First-principles data

Within HISS, an isolated sheet of InGa3Se3S (remark: doubtful) is found to have an EA of 3.6 eV.

Within WC, a (100) slab of tetragonal LiBaBi [P4/nmm] (12.4 Å slab) is found to have an EA of 1.6 eV.

A (100) slab of tetragonal NaLiSeO4 [I-4] (10.5 Å slab) was studied in HSE06, where its EA equals 2.8 eV.

A P_Se center in a sheet of Mo2S2SeTe (substitution level 1/6) was studied in PBEsol (remark: doubtful), where its EA equals 4.9 eV.

Within rMS-RPBEl, the (100) surface of Mg2Zn3S5 [Imm2] (7.7 Å film) is found to have an EA of 2.8 eV.

An isolated sheet of tetragonal Cu2MoSe4 [I-42m] (4 ML) was studied in r²SCAN+rVV10, where its EA equals 4.4 eV.

Within r²SCAN+rVV10, an isolated sheet of rhombohedral InSnTe [R-3m] (2 ML) is found to have an EA of 4.5 eV.

A (10-10) surface slab of Rb2AgRhCl6 (film thickness ~12 Å, plane indexed on the ordered lattice, Cs replacing the outermost Rb atoms) was studied in HISS, where its EA equals 2.6 eV.

Within vdW-DF3-opt1, an isolated sheet of monoclinic In2Ga6Se7S [Cm] (2 ML) (remark: doubtful) is found to have an EA of 4.4 eV.

Within r²SCAN+SOC, a (110) slab of tetragonal Li4UO5 [I4/m] (9.5 Å slab) is found to have an EA of 3.2 eV.

The (100) surface of Pb4SnTe5 [I4/mmm] (4.5 Å film) was studied in LDA, where its EA equals 4.0 eV.

Within r²SCAN+D3(BJ)-ATM, a (010) slab of monoclinic Sr2YTaO6 [P2_1/c] (5.9 Å slab) is found to have an EA of 1.5 eV.

A (11-20) surface slab of Ga4N3P (film thickness ~8 Å, plane indexed on the ordered lattice, As replacing the outermost P atoms) was studied in r2SCAN, where its EA equals 4.2 eV.

A (010) slab of monoclinic CuMnBiSe3 [P2_1/m] (7.8 Å slab) was studied in r2SCAN (remark: not the ground state), where its EA equals 4.3 eV.

A (010) slab of monoclinic CdZn4S2Te3 [Cm] (4.2 Å slab) was studied in optPBE-vdW, where its EA equals 3.5 eV.

A (11-20) slab of rhombohedral Rb4BeP2 [R-3m] (14.4 Å slab) was studied in mBEEF, where its EA equals 2.0 eV.

Within PBEsol+D3, a (100) slab of tetragonal Mg2HgZn2Se5 [I-4m2] (8.3 Å slab) is found to have an EA of 3.9 eV.

The (001) surface of LiScSi2O6 [C2/c] (5.0 Å film) was studied in HSE06, where its EA equals 2.5 eV.

A (11-20) slab of hexagonal RbAlPH [P6_3mc] (4.0 Å slab) was studied in PBEsol, where its EA equals 1.5 eV.

An isolated sheet of monoclinic ordered PtS0.75Se1.25 [Cm] (2 ML) was studied in optB88-vdW (remark: doubtful), where its EA equals 4.4 eV.

Within LDA, a sheet of Te2Se [R3m] (2 layers) (remark: doubtful) is found to have an EA of 5.4 eV.

An isolated sheet of monoclinic In2Ga2SSe3 [Pm] (1 layer thick) was studied in r2SCAN (remark: doubtful), where its EA equals 4.2 eV.

Within HSE06, a (11-20) slab of rhombohedral LiVSe2 [R3m] (13.4 Å slab) is found to have an EA of 4.1 eV.

Within PBEsol, a (100) slab of monoclinic In5GaAs2Sb4 [C2] (13.4 Å slab) is found to have an EA of 4.4 eV.